CuAgIn2Se2Te2 (P1), +1.5% shear strain between [010] and [100] | r2SCAN | mean distance to the nearest neighbour: 2.549 Å | shortest distance from In to its first shell of neighbours: 2.631 Å | longest distance from In to its first shell of neighbours: 2.825 Å